ordered MgS0.5Se0.5 in P-4m2, no. 115, biaxial ε∥ = +0.5%, (100) plane
functional: r2SCAN
mean atomic volume: 24 Å3/atom

PbPdLa in P63mc, no. 186
functional: rev-vdW-DF2
electronic density of states near the Fermi level (within about 0.2 eV): 0.676 states/eV per atom

cubic Al3Ti
functional: HSE06
remark: doubtful: it includes the strain energy of another functional's geometry
enthalpy of formation: -0.4 eV/atom
measured: Al3Ti (I4/mmm): formation enthalpy = -149.6 kJ/mol (from fcc Al and alpha-Ti)

InSn3O in Pm-3m, no. 221
functional: r2SCAN+D3(BJ)
mean atomic volume: 23 Å3/atom

Al2MgSi2 in P-3m1, no. 164
functional: r2SCAN-L
mean atomic volume: 19 Å3/atom

Al2B2PAs3 in Cm
functional: HSE06
mean atomic volume: 17 Å3/atom

NiCoLaP2 in I-4m2, no. 119, biaxial ε∥ = +1%, (001) plane
functional: r2SCAN
electronic density of states near the Fermi level (within about 0.2 eV): 0.418 states/eV per atom
degree of spin polarisation around EF: 6.95 %
largest atomic spin magnetic moment: 1.268 μ_B
elastic strain energy: 1.610 meV per atom
average in-plane normal stress (+ tensile, − compressive): 1.638 GPa

KIF6 in R-3, no. 148
functional: HSE06
calculated minimum direct band gap: 5.006 eV

Sr2RuH6 in Fm-3m, +1% biaxial strain in the (001) plane
functional: HSE06
calculated Eg: 3.6 eV

ordered In0.8Al0.2P0.8Sb0.2 in Imm2, no. 44, uniaxial [010] strain of -0.75%
functional: PET-OMAD-S (machine-learned potential)
remark: without LO-TO splitting
highest-frequency Γ mode without LO–TO splitting: 392 1/cm

Al2PtTi in P4/mmm, no. 123
functional: PBEsol
bulk modulus B: 150 GPa

AcLaLi4K2As4 in C2/m, no. 12, biaxial ε∥ = -0.5%, (001) plane
functional: PBEsol
remark: doubtful
static dielectric constant κ: 20

GaAsSSe3 in P1, no. 1, lattice fixed to that of GaPSSe3
functional: HSE06
calculated minimum direct band gap: 2.223 eV

Cs2KPdCl5F in Cm
functional: SevenNet-l3i5 (machine-learned potential)
lowest ω_opt(Γ) (< 0 if imaginary): 37.40 1/cm

Lu2SrS2H4 in I4/mmm, no. 139
functional: r2SCAN
average electron effective mass: 0.71 m0

NbVGe4 in C2/m, no. 12
functional: r2SCAN
calculated Eg: 0.0 eV

CaSbO2Cl in P21/m, -1% biaxial strain in the (001) plane
functional: HSE06
calculated minimum direct band gap: 4.921 eV

Cu2HgI4 in P-42m
functional: PET-OMAD-S (machine-learned potential)
bulk modulus B: 22 GPa

In5AlP4Sb2 in P3m1, -1.5% uniaxial strain along [1-100]
functional: PBEsol
mean atomic volume: 27 Å3/atom

ordered Mg0.75Hg0.25Te in Pm, no. 6, lattice fixed to that of Cd3HgTe4
functional: evGW0@r2SCAN
calculated Eg: 2.1 eV

Si3CGe2 in I-4m2
functional: BLYP
electronic density of states near the Fermi level (within about 0.2 eV): 0.048 states/eV per atom

HfTiTaPd in P4mm
functional: PBEsol
C13: 138.7 GPa
C33: 190.8 GPa
C44: 79.17 GPa
orientationally averaged unscreened plasma frequency: 5.178 eV
free-carrier plasma energy in the ab plane: 5.717 eV
product of resistivity and electron mean free path, averaged over directions: 8.635 10⁻¹⁶ Ω m²

CuTi3 in I4/mmm, no. 139
functional: EAM (force field)
remark: doubtful: it relaxed to a cell whose proportions differ from the given one's by over 8%
bulk modulus B: 103 GPa

ordered Mg0.4Cd0.6Se in Cm, no. 8
functional: r2SCAN
mean atomic volume: 28 Å3/atom

Mg2BaSb2O8 in R-3, no. 148
functional: PBEsol
enthalpy of formation: -2.0 eV/atom

Mo2YSi2C in P4/mmm, no. 123
functional: HISS
electronic density of states near the Fermi level (within about 0.2 eV): 0.285 states/eV per atom

Ga2SiTe in I-42d, +1% uniaxial strain along [001]
functional: PBEsol
remark: doubtful
average high-frequency dielectric constant: 14.61
static refractive index n(0) averaged over directions: 3.823

BiSn3SbSe6 in P312, no. 149
functional: PET-OMAD-S (machine-learned potential)
bulk modulus B: 41 GPa

In2SrP2 in R-3m, no. 166
functional: vdW-DF-cx
remark: doubtful: the gap is so narrow that the bands may be crossed or inverted
calculated minimum direct band gap: 0.144 eV

Ga7NAs6 in I-4m2, no. 119
functional: DD-r2SCANH+SOC
calculated minimum direct band gap: 0.811 eV

1T-VSe2 in P-3m1, no. 164, uniaxial [0001] strain of -2%
functional: rVV10
mean atomic volume: 21 Å3/atom

ordered Ba0.5Ca0.5BiO2I in Amm2, no. 38, biaxial ε∥ = +1%, (001) plane
functional: r2SCAN
static dielectric constant κ: 15